Task: estimate the Boltzmann transport in two models of scattering (r2SCAN's bands fitted to HSE06's, with spin-orbit coupling) result for PbHgS in No. 11 (temperature: 600, bands: hse06, doping: 20).
Answer: two-signed S(600 K) 117 uV/K